DFT results

[r²SCAN] nitratine (NaNO3) (R-3c): field gradient Vzz (Na) = -0.165 ×10²¹ V/m², field gradient's asymmetry (Na) = 0.00, quadrupole coupling size (Na) = 0.416 MHz, highest NQR line (Na) = 0.208 MHz, field gradient Vzz (N) = -0.20 ×10²¹ V/m², field gradient's asymmetry (N) = 0.00
[r²SCAN] Na5Zr2F13 (C2/m): field gradient Vzz (Zr) = -3.63 ×10²¹ V/m², field gradient's asymmetry (Zr) = 0.40, quadrupole coupling size (Zr) = 15.4 MHz, highest NQR line (Zr) = 4.50 MHz